First-principles data

VMnIr6 in P4/mmm | r²SCAN | average interband ε₂ between 800 and 2500 nm: 60